According to HSE06 hybrid DFT, RbSnH (space group P21/m, no. 11) (cell parameters taken from KSnH) (remark: without LO-TO splitting) has a top zone-centre optical mode of 1567 cm-1.